harmonic transition-state theory on optB88-vdW//rev-vdW-DF2 predicts that the reaction cyclo[C(CH2CH3)(SiCl)CHCHCHCH]* → (EtCp)* + SiCl* on Ru/Si-terminated CsCl-type RuSi(110) (remark: the same calculation in rev-vdW-DF2 missed its lab check on barriers) has a log10 of the forward rate constant in s⁻¹ at 200 °C of 7.3, a log10 of the forward rate constant in s⁻¹ at 300 °C of 8.5, a log10 of the forward rate constant in s⁻¹ at 400 °C of 9.3 and a log10 of the site-normalized backward rate constant in s⁻¹ at unit coverages, 300 °C of 8.7.

harmonic transition-state theory on r2SCAN+rVV10//rev-vdW-DF2 gives the conversion of adsorbed CCHCHCHCHCC and adsorbed oxygen into adsorbed CCCHCHCHCC and adsorbed OH on Mo(110) (remark: the same calculation in rev-vdW-DF2 missed its lab check on barriers) a common logarithm of the rate constant of the forward reaction in s⁻¹ per site, at 200 °C and unit coverages of -7.8, a common logarithm of the rate constant of the forward reaction in s⁻¹ per site, at 300 °C and unit coverages of -4.1, a common logarithm of the rate constant of the forward reaction in s⁻¹ per site, at 400 °C and unit coverages of -1.5 and a log10 of the site-normalized backward rate constant in s⁻¹ at unit coverages, 300 °C of 3.8.

harmonic transition-state theory on rev-vdW-DF2 gives the bond scission of adsorbed AlH2(CH3O) that gives AlH2* and CH3O* on the Al-terminated (110) surface of Al3Ta (remark: this method missed its lab check on barriers) a log10 of the forward rate constant in s⁻¹ at 200 °C of 6.5, a log10 of the forward rate constant in s⁻¹ at 300 °C of 7.8, a log10 of the forward rate constant in s⁻¹ at 400 °C of 8.7 and a log10 of the reaction probability per incident gas molecule at 300 °C of 0.0.

harmonic transition-state theory on optB88-vdW//rev-vdW-DF2 predicts that the elementary step MoF6* + SiI3* → MoF5* + SiFI3* on Si-terminated tetragonal MoSi2(112) (remark: the same calculation in rev-vdW-DF2 missed its lab check on barriers; only an estimate, as no saddle converged; further bonds break past the saddle) has a common logarithm of the rate constant of the forward reaction in s⁻¹ per site, at 200 °C and unit coverages of -1.1, a common logarithm of the rate constant of the forward reaction in s⁻¹ per site, at 300 °C and unit coverages of 1.3 and a common logarithm of the rate constant of the forward reaction in s⁻¹ per site, at 400 °C and unit coverages of 3.0.

harmonic transition-state theory on optB88-vdW//rev-vdW-DF2 predicts that the conversion of adsorbed CH2CH and adsorbed oxygen into adsorbed CH2C and adsorbed OH on Ir(211) (remark: the same calculation in rev-vdW-DF2 missed its lab check on barriers) has a common logarithm of the rate constant of the forward reaction in s⁻¹ per site, at 200 °C and unit coverages of -4.2, a common logarithm of the rate constant of the forward reaction in s⁻¹ per site, at 300 °C and unit coverages of -1.2, a common logarithm of the rate constant of the forward reaction in s⁻¹ per site, at 400 °C and unit coverages of 0.8 and a log10 of the site-normalized backward rate constant in s⁻¹ at unit coverages, 300 °C of 0.4.

harmonic transition-state theory on optB88-vdW//rev-vdW-DF2 gives SiCl2OCH(CH3)2_ads → SiClOCH(CH3)2_ads + Cl_ads on silicon-terminated TiSi2(111) with the C54 structure (remark: the same calculation in rev-vdW-DF2 missed its lab check on barriers) a log10 of the forward rate constant in s⁻¹ at 200 °C of 8.7, a log10 of the forward rate constant in s⁻¹ at 300 °C of 9.4, a log10 of the forward rate constant in s⁻¹ at 400 °C of 9.9 and a log10 of the site-normalized backward rate constant in s⁻¹ at unit coverages, 300 °C of 11.9.

harmonic transition-state theory on RPBE//rev-vdW-DF2 predicts that the reaction NiCl2* + H* → NiCl* + HCl* on Ni-terminated δ-Ni2Si(100) (axes b < a < c) (remark: the saddle has no imaginary mode on a rigid slab) has a common logarithm of the rate constant of the forward reaction in s⁻¹ per site, at 200 °C and unit coverages of 2.8, a common logarithm of the rate constant of the forward reaction in s⁻¹ per site, at 300 °C and unit coverages of 4.6, a common logarithm of the rate constant of the forward reaction in s⁻¹ per site, at 400 °C and unit coverages of 5.9 and a log10 of the site-normalized backward rate constant in s⁻¹ at unit coverages, 300 °C of 11.0.

harmonic transition-state theory on rev-vdW-DF2 gives the reaction Al(acac)(CH3)2* → Al(acac)(CH3)* + CH3* on Al/Co-terminated CoAl(110) (acac: acetylacetonate) (remark: this method missed its lab check on barriers; the program warned about an electronic state) a log10 of the forward rate constant in s⁻¹ at 200 °C of 10.7, a log10 of the forward rate constant in s⁻¹ at 300 °C of 11.3, a log10 of the forward rate constant in s⁻¹ at 400 °C of 11.6, a log10 of the site-normalized backward rate constant in s⁻¹ at unit coverages, 300 °C of 6.9 and a log10 of the reaction probability per incident gas molecule at 300 °C of 0.0.

harmonic transition-state theory on optB88-vdW//rev-vdW-DF2 gives the elementary step H2O* + O* → 2OH* on CoSi(100) with mixed Co/Si termination (remark: the same calculation in rev-vdW-DF2 missed its lab check on barriers; a lower minimum lies just before the saddle) a common logarithm of the rate constant of the forward reaction in s⁻¹ per site, at 200 °C and unit coverages of 12.6, a common logarithm of the rate constant of the forward reaction in s⁻¹ per site, at 300 °C and unit coverages of 12.5 and a common logarithm of the rate constant of the forward reaction in s⁻¹ per site, at 400 °C and unit coverages of 12.4.

harmonic transition-state theory on RPBE//rev-vdW-DF2 predicts that the reaction Ru(dmbd)(CO)* → Ru(CO)* + dmbd* on Ru(0001) (dmbd: 2,3-dimethylbutadiene) (remark: no saddle, as the path falls straight to the products) has a log10 of the forward rate constant in s⁻¹ at 200 °C of 4.3, a log10 of the forward rate constant in s⁻¹ at 300 °C of 5.7, a log10 of the forward rate constant in s⁻¹ at 400 °C of 6.7 and a log10 of the site-normalized backward rate constant in s⁻¹ at unit coverages, 300 °C of 7.1.

harmonic transition-state theory on optB88-vdW//rev-vdW-DF2 gives the reaction Ta(N(CH3)2)(NH3)* → Ta(NH3)* + N(CH3)2* on N-terminated ε-TaN(10-11) (remark: the same calculation in rev-vdW-DF2 missed its lab check on barriers) a log10 of the forward rate constant in s⁻¹ at 200 °C of 3.8, a log10 of the forward rate constant in s⁻¹ at 300 °C of 5.3, a log10 of the forward rate constant in s⁻¹ at 400 °C of 6.4 and a log10 of the site-normalized backward rate constant in s⁻¹ at unit coverages, 300 °C of 6.0.

harmonic transition-state theory on r2SCAN+rVV10//rev-vdW-DF2 gives the bond scission of adsorbed SiH2CH2CHCH2 that gives CH2CHCH2* and SiH2* on the Si-terminated (111) surface of NiSi2 (remark: the same calculation in rev-vdW-DF2 missed its lab check on barriers; no saddle, as the path falls straight to the products) a log10 of the forward rate constant in s⁻¹ at 200 °C of 2.8, a log10 of the forward rate constant in s⁻¹ at 300 °C of 4.7, a log10 of the forward rate constant in s⁻¹ at 400 °C of 6.1 and a log10 of the site-normalized backward rate constant in s⁻¹ at unit coverages, 300 °C of 7.1.

harmonic transition-state theory on r2SCAN+rVV10//rev-vdW-DF2 predicts that the reaction Ti(CH3CH(CH2)CH3)(N(CH3)2)2Cl* → Ti(CH3C(CH2)CH3)(N(CH3)2)2Cl* + H* on Al-terminated γ-TiAl(110) (remark: the same calculation in rev-vdW-DF2 missed its lab check on barriers; the slab's lower magnetic state isn't used; further bonds break past the saddle) has a log10 of the forward rate constant in s⁻¹ at 200 °C of 1.0, a log10 of the forward rate constant in s⁻¹ at 300 °C of 3.1, a log10 of the forward rate constant in s⁻¹ at 400 °C of 4.7 and a log10 of the site-normalized backward rate constant in s⁻¹ at unit coverages, 300 °C of 3.4.

harmonic transition-state theory on RPBE//rev-vdW-DF2 predicts that Al(Me-amd)I* → Al(Me-amd)* + I* on the Al/Rh-terminated RhAl(110) surface (Me-amd: N,N'-dimethylacetamidinate) (remark: a pose with a barely broken bond is lower) has a log10 of the forward rate constant in s⁻¹ at 200 °C of 12.2, a log10 of the forward rate constant in s⁻¹ at 300 °C of 12.3 and a log10 of the forward rate constant in s⁻¹ at 400 °C of 12.3.

harmonic transition-state theory on rev-vdW-DF2 predicts that the reaction W(C6H6)* → W(cyclo[CCHCHCHCHCH])* + H* on Si-terminated tetragonal WSi2(112) (remark: this method missed its lab check on barriers) has a log10 of the forward rate constant in s⁻¹ at 200 °C of -4.2, a log10 of the forward rate constant in s⁻¹ at 300 °C of -1.1, a log10 of the forward rate constant in s⁻¹ at 400 °C of 1.0 and a log10 of the site-normalized backward rate constant in s⁻¹ at unit coverages, 300 °C of -3.9.

harmonic transition-state theory on rev-vdW-DF2 predicts that the splitting of surface-bound C2H4 into surface-bound CH2CH and one hydrogen adatom on the (001) face of beta-Mo2N terminated by molybdenum and nitrogen (remark: this method missed its lab check on barriers) has a log10 of the forward rate constant in s⁻¹ at 200 °C of 8.0, a log10 of the forward rate constant in s⁻¹ at 300 °C of 8.9, a log10 of the forward rate constant in s⁻¹ at 400 °C of 9.5, a log10 of the site-normalized backward rate constant in s⁻¹ at unit coverages, 300 °C of 7.3 and a log10 of the reaction probability per incident gas molecule at 300 °C of 0.0.

harmonic transition-state theory on optB88-vdW//rev-vdW-DF2 predicts that the reaction CuCl* + BH2* → Cu* + BH2Cl* on Cu(111) (remark: the same calculation in rev-vdW-DF2 missed its lab check on barriers; the saddle is only one stage's, and another may be higher; DFT didn't follow the whole path) has a common logarithm of the rate constant of the forward reaction in s⁻¹ per site, at 200 °C and unit coverages of 11.2, a common logarithm of the rate constant of the forward reaction in s⁻¹ per site, at 300 °C and unit coverages of 11.4, a common logarithm of the rate constant of the forward reaction in s⁻¹ per site, at 400 °C and unit coverages of 11.5 and a log10 of the site-normalized backward rate constant in s⁻¹ at unit coverages, 300 °C of 11.9.

harmonic transition-state theory on optB88-vdW//rev-vdW-DF2 predicts that CH* → C* + H* on Rh(211) (remark: the same calculation in rev-vdW-DF2 missed its lab check on barriers) has a log10 of the forward rate constant in s⁻¹ at 200 °C of 5.8, a log10 of the forward rate constant in s⁻¹ at 300 °C of 7.1, a log10 of the forward rate constant in s⁻¹ at 400 °C of 8.0 and a log10 of the site-normalized backward rate constant in s⁻¹ at unit coverages, 300 °C of 5.4.

harmonic transition-state theory on rev-vdW-DF2 predicts that the reaction Ni(EtCp)* + O* → Ni* + cyclo[C(CH2CH3)(O)CHCHCHCH]* on Ni(111) (remark: this method missed its lab check on barriers; close to its periodic image, so may depend on the cell's size; DFT didn't follow the whole path) has a common logarithm of the rate constant of the forward reaction in s⁻¹ per site, at 200 °C and unit coverages of -7.7, a common logarithm of the rate constant of the forward reaction in s⁻¹ per site, at 300 °C and unit coverages of -4.2, a common logarithm of the rate constant of the forward reaction in s⁻¹ per site, at 400 °C and unit coverages of -1.8 and a log10 of the site-normalized backward rate constant in s⁻¹ at unit coverages, 300 °C of 7.6.

harmonic transition-state theory on r2SCAN+rVV10//rev-vdW-DF2 gives the surface reaction SiF* + H* → HF* + Si* on the Si-terminated TaSi2(10-12) surface (remark: the same calculation in rev-vdW-DF2 missed its lab check on barriers) a common logarithm of the rate constant of the forward reaction in s⁻¹ per site, at 200 °C and unit coverages of -11.6, a common logarithm of the rate constant of the forward reaction in s⁻¹ per site, at 300 °C and unit coverages of -7.2, a common logarithm of the rate constant of the forward reaction in s⁻¹ per site, at 400 °C and unit coverages of -4.2 and a log10 of the site-normalized backward rate constant in s⁻¹ at unit coverages, 300 °C of 7.2.

harmonic transition-state theory on r2SCAN+rVV10//rev-vdW-DF2 predicts that the cyclo[C(CH2CH3)(SiH)CHCHCHCH](ad) → C2H5C5H4(ad) + SiH(ad) step on the Si termination of IrSi(011) (unit cell with b < a < c) (remark: the same calculation in rev-vdW-DF2 missed its lab check on barriers; no saddle, as the path falls straight to the products) has a log10 of the forward rate constant in s⁻¹ at 200 °C of 8.1, a log10 of the forward rate constant in s⁻¹ at 300 °C of 8.9, a log10 of the forward rate constant in s⁻¹ at 400 °C of 9.5 and a log10 of the site-normalized backward rate constant in s⁻¹ at unit coverages, 300 °C of 9.5.

harmonic transition-state theory on rev-vdW-DF2 gives AlH(N(CH3)2)* → AlH* + N(CH3)2* on the Al-terminated RuAl(100) surface (remark: this method missed its lab check on barriers) a log10 of the forward rate constant in s⁻¹ at 200 °C of 2.7, a log10 of the forward rate constant in s⁻¹ at 300 °C of 4.8, a log10 of the forward rate constant in s⁻¹ at 400 °C of 6.2 and a log10 of the site-normalized backward rate constant in s⁻¹ at unit coverages, 300 °C of 10.1.

harmonic transition-state theory on optB88-vdW//rev-vdW-DF2 predicts that breakdown of CHCHCCHCH already adsorbed on Al-terminated θ-CuAl2(001) into co-products CHCHC* and C2H2* (remark: the same calculation in rev-vdW-DF2 missed its lab check on barriers; a much lower path may exist) has a log10 of the forward rate constant in s⁻¹ at 200 °C of -1.9, a log10 of the forward rate constant in s⁻¹ at 300 °C of 0.7, a log10 of the forward rate constant in s⁻¹ at 400 °C of 2.5 and a log10 of the site-normalized backward rate constant in s⁻¹ at unit coverages, 300 °C of 4.6.

harmonic transition-state theory on rev-vdW-DF2 predicts that the reaction Ti(CH3CH(CH3)OH)(CH3CH(CH3)O)(NH2)* → Ti(CH3CH(CH3)O)(NH2)* + CH3CH(CH3)OH* on N/Ti-terminated TiN(100) (remark: this method missed its lab check on barriers) has a log10 of the forward rate constant in s⁻¹ at 200 °C of 9.8, a log10 of the forward rate constant in s⁻¹ at 300 °C of 10.3, a log10 of the forward rate constant in s⁻¹ at 400 °C of 10.8 and a log10 of the site-normalized backward rate constant in s⁻¹ at unit coverages, 300 °C of 10.4.